EAM (force field) gives L12 Cu3Ag (space group Pm-3m) a shear modulus (VRH average) of 20.07 GPa, a Young's modulus (Voigt–Reuss–Hill average) of 56.67 GPa, a C11 of 116.1 GPa, a C12 of 102.9 GPa, a C44 of 40.38 GPa and an isotropic Poisson ratio (VRH) of 0.412.
r²SCAN gives orthorhombic NdNiAl2 (space group Cmcm) a calculated energy gap of 0.0 eV.
rVV10 gives C3H3N7O3 (space group P-1) (-1.6% biaxial strain in the (100) plane) (remark: doubtful) an electron effective mass of 9.33 m_e.
PBEsol+DMFT gives W2Mo2CrN5 (space group P3m1) (+0.75% uniaxial strain along [0001]) a highest long-lived on-site d-electron moment in the paramagnetic (PM) phase of 1.986 μ_B and a max. instantaneous d moment of 2.697 μ_B.
MACE-MPA-0 (machine-learned potential) gives monoclinic Ag2NiAu9 (space group C2/m) a lowest optical phonon frequency at Γ (imaginary shown as negative) of 43.86 cm^-1.
GFN1-xTB (tight binding) gives tetragonal In5P4Sb (space group I-4m2) (+1.5% uniaxial deformation along [001], cell otherwise fixed) an E_strained − E_unstrained of 1.644 meV per atom and a longitudinal stress in uniaxial tension (+) or compression (−) of 1.243 GPa.
GGA-PBEsol predicts that trigonal Cd5ZnSe4Te2 (space group P3m1) has a bulk modulus K of 48 GPa.
GGA-PBEsol gives tetragonal YSb2O4Cl (space group P4/mmm) a calculated energy gap of 0.7 eV.
EAM (force field) gives orthorhombic Pt5Al3 (space group Cmmm) (remark: doubtful: it relaxed to a cell whose proportions differ from the given one's by over 8%) a lowest optical phonon frequency at Γ (imaginary shown as negative) of 67.61 cm^-1.
GGA-PBEsol predicts that monoclinic LiCrS2 (space group C2/m) has a mean bond length between the Cr site and its 6 nearest neighbours of 2.378 Å.
DFT-LDA gives tetragonal Li2GeI4 (space group I4/mmm) a calculated energy gap of 0.9 eV.
EAM (force field) gives trigonal Ti5Mo4 (space group P-3m1) a V/N of 17 Å^3/atom.
HSE predicts that cubic CaSiO3 perovskite (space group Pm-3m) (-4.5% uniaxial deformation along [001], cell otherwise fixed) has a calculated minimum direct band gap of 7.676 eV, a mh* (harmonic average over directions) of 0.848 m_e, an E_strained − E_unstrained of 26.92 meV per atom and a longitudinal stress in uniaxial tension (+) or compression (−) of -22.14 GPa.
HSE gives Sr2OPo (space group P4/nmm) a calculated energy gap of 2.6 eV.
r²SCANh gives trigonal Mg2BeCd3Te6 (space group P3m1) (-1% isotropic strain within the (0001) plane) a calculated minimum direct band gap of 2.117 eV.
r²SCAN gives CaZrSO6 (space group P312) (remark: doubtful) a mh* (harmonic average over directions) of 3.701 m_e.
rigid-ion Morse (force field) gives monoclinic ZrO2 (space group P21/c) (-1.5% uniaxial strain along [001]) an E_strained − E_unstrained of 1.639 meV per atom and a longitudinal stress in uniaxial tension (+) or compression (−) of -3.038 GPa.
SevenNet-l3i5 (machine-learned potential) gives Sr2RhCoSi2 (space group P-4m2) a V/N of 25 Å^3/atom.
r²SCAN predicts that tetragonal Ni4S (space group I-42m) (at the lattice parameters of Pd4S) has a magnetic moment per atom of 0.4 Bohr magnetons per atom.
M11 predicts that ScGe2SbTe5 (space group P3m1) (-2% biaxial strain in the (0001) plane) has a calculated energy gap of 3.8 eV.
PBEsol+D3(BJ) predicts that triclinic C8H10N2O6 (space group P1) (at 4.5 GPa) (remark: doubtful) has an electron effective mass of 3.79 m_e.
GGA-PBEsol predicts that rhombohedral KPrS2 (space group R-3m) (+0.8% isotropic strain within the (0001) plane) (remark: doubtful: the cell may not be fully relaxed) has an avg. NN distance rNN of 2.914 Å, a shortest S nearest-neighbour distance of 2.816 Å and a longest S bond length in the first coordination shell of 2.816 Å.
HSE predicts that chalcopyrite CuAlS2 (space group I-42d) (-1% isotropic strain within the (001) plane) has a calculated energy gap of 3.3 eV. In experiments on unstrained CuAlS2 (chalcopyrite, I-42d), the band gap is 3.5 eV.
PET-MAD-S 1.6 (machine-learned potential) predicts that tetragonal CsRbCd2Bi2 (space group P4mm) has a lowest optical phonon frequency at Γ (imaginary shown as negative) of 33.59 cm^-1.